Computed values

When LaGaTe2 (P21/m) is calculated with r²SCAN+rVV10, the mean La on-site force constant is 97 N/m, the mean Ga on-site force constant is 54 N/m and the mean Te on-site force constant is 79 N/m.

When holes in Sr2BiInO6 (P21/c) is calculated with r²SCAN with spin–orbit coupling, the Seebeck coefficient at 900 K and a carrier concentration of 1e+18 cm⁻³ is 840 μV/K, the Seebeck coefficient at 900 K and a carrier concentration of 1e+19 cm⁻³ is 648 μV/K, the Seebeck coefficient at 900 K and a carrier concentration of 1e+20 cm⁻³ is 450 μV/K and the Seebeck coefficient at 900 K and a carrier concentration of 1e+21 cm⁻³ is 254 μV/K.

When inverse weberite MnVF5·2H2O is calculated with r²SCAN+U, the average volume per atom is 10.6 Å^3/atom.

We ran r²SCAN with spin–orbit coupling on tetragonal CdSb2 (I4122, no. 98) (remark: The undoped crystal's own electrons and holes change the coefficient by 10 μV/K or more up to 10¹⁸ per cm³ at 300 K, up to 10¹⁹ at 600 K and up to 10²⁰ at 900 K, and the second set's often at heavier doping and lower temperature too. Those values, of which some even have their sign reversed, hang on the gap, and on giving electrons and holes the same relaxation time. r2SCAN usually makes a gap too narrow. HSE06 gives these bands a gap of 0.34 eV) and found that its Seebeck coefficient along a at zero doping and T = 300 K is -44 μV/K, its Seebeck coefficient along a at zero doping and T = 600 K is -12 μV/K, its Seebeck coefficient along a at zero doping and T = 900 K is -30 μV/K, its intrinsic c-axis thermopower at 300 K is -105 μV/K, its intrinsic c-axis thermopower at 600 K is -128 μV/K and its intrinsic c-axis thermopower at 900 K is -131 μV/K.

When triclinic CoAuF6 (P-1, no. 2) (at a temperature of 300 K) is calculated with r²SCAN+U+rVV10, the median v_g of heat-carrying phonons along the κ_max direction is 1.9 km/s and the median lifetime of heat-carrying phonons along the direction of highest thermal conductivity is 3.9 ps.

When orthorhombic Li2CuO2 (Immm, no. 71) is calculated with hybrid DFT (HSE06), the optical dielectric constant is 3.48, the refractive index is 1.87, the linear birefringence is 0.339, the optical reflectivity at photon energies below E_g is 0.091 and the electronic polarizability volume is 5.24 Å³ per formula unit.

When electrons in V2O5 (Cmcm) is calculated with r²SCAN with spin–orbit coupling, the Seebeck coefficient at 900 K and a carrier concentration of 1e+18 cm⁻³ is -793 μV/K, the Seebeck coefficient at 900 K and a carrier concentration of 1e+19 cm⁻³ is -594 μV/K, the Seebeck coefficient at 900 K and a carrier concentration of 1e+20 cm⁻³ is -396 μV/K and the Seebeck coefficient at 900 K and a carrier concentration of 1e+21 cm⁻³ is -198 μV/K.

When ScGaO3 (R-3) (at 300 K) is calculated with DFT (r2SCAN), the a-axis κ_ph within one 100 nm crystallite is 6.9 W m-1 K-1, the intragranular κ_lat along the b axis (grain size 100 nm) is 6.9 W m-1 K-1 and the c-axis κ_ph within one 100 nm crystallite is 6.4 W m-1 K-1.

When rhombohedral SrBiO3 (R3, no. 146) is calculated with DFT (r2SCAN) (remark: signs depend on the cell's orientation), the electronic EO coefficient r41^el is 0.00 pm/V, the electronic EO coefficient r33^el is 1.41 pm/V, the electronic EO coefficient r51^el is 0.28 pm/V, the electronic EO coefficient r22^el is -2.96 pm/V, the electronic EO coefficient r11^el is 0.21 pm/V and the electronic EO coefficient r13^el is 0.22 pm/V.

When RbClO3 (R3m) is calculated with DFT (r2SCAN) (remark: signs depend on the cell's orientation), the piezoelectric matrix element d15 (strain-charge form) is -9.0 pC/N, the piezoelectric matrix element d22 (strain-charge form) is 2.3 pC/N, the piezoelectric matrix element d31 (strain-charge form) is 4.6 pC/N and the piezoelectric matrix element d33 (strain-charge form) is -23.1 pC/N.

We ran DFT (r2SCAN) on orthorhombic Rb2BeF4 (Pnma, no. 62) and found that its spontaneous polarization P_s is 0.0 μC/cm2.

We ran DFT (r2SCAN) on hexagonal CrSi2 and found that its static relative permittivity is 53.9.